DFT results

With hybrid DFT (HSE06), we obtain for hexagonal Mn<sub>6</sub>Cu<sub>5</sub>AuGa<sub>6</sub> (P-62m, hexagonal) (middle pair) a density of states within about 0.4 eV of the Fermi level of 0.312 states/eV per atom, a spin polarisation near the Fermi level of -49.03 %, a net spin moment of the cell of 45.85 μB and a largest spin moment on one atom of 4.078 μB. With BEEF-vdW, we obtain for Fe on the Cu site (FeCu) (site 3 of 3) in tetragonal TiCu<sub>3</sub>Zn<sub>4</sub> (P4/mmm, tetragonal) (1 in 12) a density of states within about 0.4 eV of the Fermi level of 0.564 states/eV per atom, a spin polarisation near the Fermi level of -9.61 %, a net spin moment of the cell of 3.831 μB and a largest spin moment on one atom of 2.501 μB.